Within PBEsol, Cu diffusion along the (21-31) twin boundary in hcp Ru (remark: the same calculation in r2SCAN missed its lab check) is found to have an energy of the substitutional Cu above the most stable state of Cu there of 0.00 eV, an energy of the pair of substitutional Cu and a vacancy on Ru sites above the most stable state of Cu there of 1.53 eV and an energy of the Cu interstitial or interstitialcy above the most stable state of Cu there of 1.16 eV.

Within RPBE, copper diffusion in bulk face-centered cubic aluminum (remark: the same calculation in r2SCAN missed its lab check) is found to have an energy of the substitutional Cu above the most stable state of Cu there of 0.00 eV and an energy of the pair of substitutional Cu and a vacancy on Al sites above the most stable state of Cu there of 0.64 eV.